## Sr2Ag4Zn3Al (P-4m2)
r²SCAN results
optical dielectric constant (real part, 633 nm): -18
imaginary part of the dielectric function at 633 nm: 11

## Ag3MnSe4Tl (P-43m, cubic)
r²SCAN+rVV10 results
optical dielectric constant (real part, 633 nm): 2.6
imaginary part of the dielectric function at 633 nm: 4.5